First-principles data

Compound  Symmetry  Theory  Remark  Result
CuZn (110)–zirconium nitride (001) interface  -  r²SCAN+rVV10  -  ideal work of separation 2.23 J m⁻²; interfacial work of adhesion (bounded above by 2γ of the metal) 2.23 J m⁻²; Young's contact angle 67.6 degrees; metal–substrate distance 2.45 angstrom
rhombohedral Hf4N3  R-3m  r²SCAN  -  ΔE_f -1.69 eV atom⁻¹
Ag(111) on YAlO3(001) (orthorhombic perovskite structure)  -  r²SCAN+rVV10 with HSE06 band edges  -  electron Schottky barrier 3.51 eV
cubic lithium telluride (111) covered by body-centered tetragonal indium (110)  -  r²SCAN+rVV10 with HSE06 band edges  this method failed a lab check: a barrier's change between two metals on one substrate  electron Schottky barrier 1.78 eV; hole Schottky barrier 1.14 eV
FeB-type zirconium monogermanide (010) grown on oP10-CrB4 (001)  -  r²SCAN+rVV10  -  ideal work of separation 3.35 J m⁻²; shortest interatomic distance across the interface 2.21 angstrom; Φ(ZrGe) − Φ(CrB4) -1.28 eV
Sc4ZrO  C2/c  r²SCAN  the magnetic order is undecided  total magnetic moment per atom 0.00 μ_B/atom
cubic zinc selenide (110) grown on rhombohedral RbLaO2 (10-14)  -  r²SCAN+rVV10  -  ideal work of separation 0.521 J m⁻²; shortest interatomic distance across the interface 1.88 angstrom; potential step due to the interface dipole 1.75 eV
L12 NbIr3 (110) grown on tetragonal scandium vanadate (101)  -  r²SCAN+rVV10  -  shortest interatomic distance across the interface 2.03 angstrom; potential step due to the interface dipole 0.372 eV
ruthenium/SiGe (110) contact  -  r²SCAN  -  interfacial energy 0.433 J m⁻²
MoSTe on WTeS  -  r²SCAN+rVV10  -  interlayer adhesion energy 18.3 meV/Å^2; d_int 3.62 angstrom; interface dipole barrier -0.150 eV
Hf3GeO8  I-42m  r²SCAN  -  total magnetic moment per atom 0.00 μ_B/atom
tetragonal zirconia (001) grown on α-ZnAl2S4 (100)  -  r²SCAN+rVV10  -  ideal work of separation 0.651 J m⁻²; shortest interatomic distance across the interface 1.81 angstrom; potential step due to the interface dipole -0.276 eV
orthorhombic bismuth vanadate (010) grown on rhombohedral antimony telluride (0001)  -  r²SCAN+rVV10  -  ideal work of separation 0.317 J m⁻²; shortest interatomic distance across the interface 3.11 angstrom; potential step due to the interface dipole 0.351 eV
orthorhombic tin monosulfide (100) grown on trigonal CaMg2Bi2 (01-11), coincidence cell 2  -  r²SCAN+rVV10  -  ideal work of separation 0.236 J m⁻²; shortest interatomic distance across the interface 3.42 angstrom; potential step due to the interface dipole 0.234 eV
BiSc electrode on silica  -  r²SCAN with HSE06 band edges  a learned potential made the glass; doubtful  hole Schottky barrier 5.67 eV
cubic aluminum antimonide (111)A grown on hexagonal tungsten diselenide (0001), coincidence cell 2  -  r²SCAN+rVV10  -  ideal work of separation 0.316 J m⁻²; shortest interatomic distance across the interface 3.50 angstrom; potential step due to the interface dipole 0.132 eV
Fm-3m Na2O(111) on P42/mnm TiO2(110)  -  r²SCAN+rVV10  -  ideal work of separation 0.525 J m⁻²; shortest interatomic distance across the interface 2.34 angstrom; potential step due to the interface dipole -2.07 eV
Pm-3m LuMg(100) on Pnma LaBO3(101)  -  r²SCAN+rVV10  this method failed a lab check: work of separation  ideal work of separation 1.32 J m⁻²
cubic cadmium telluride (110) grown on tetragonal copper gallium diselenide (110)  -  r²SCAN+rVV10  -  ideal work of separation 0.291 J m⁻²; shortest interatomic distance across the interface 2.69 angstrom; potential step due to the interface dipole -0.425 eV
P-3m1 PtSe2(0001) on P41212 SiO2(101)  -  r²SCAN+rVV10 with HSE06 band edges  this method failed a lab check: a barrier's change between two metals on one substrate  electron Schottky barrier 3.30 eV; hole Schottky barrier 4.25 eV
α-Ti3SiC2 (0001) grown on cubic MgAg (111)  -  r²SCAN+rVV10  -  ideal work of separation 2.96 J m⁻²; shortest interatomic distance across the interface 2.73 angstrom; Φ(Ti3SiC2) − Φ(MgAg) 0.931 eV
Ge0.875Si0.125–Ge0.03125Si0.96875 heterointerface, pseudomorphic on Ge(110)  -  HSE06 + SOC  -  conduction band step from Ge0.875Si0.125 to Ge0.03125Si0.96875 -0.403 eV; valence band step from Ge0.03125Si0.96875 to Ge0.875Si0.125 0.445 eV; calculated band gap of Ge0.875Si0.125 0.767 eV; calculated band gap of Ge0.03125Si0.96875 0.809 eV
CH on GeSe  -  r²SCAN+rVV10 with HSE06 band edges  -  conduction band step from GeSe to CH 2.03 eV
bismuth (0001)–yttrium orthoaluminate (010) interface  -  r²SCAN+rVV10 with HSE06 band edges  -  electron Schottky barrier 3.84 eV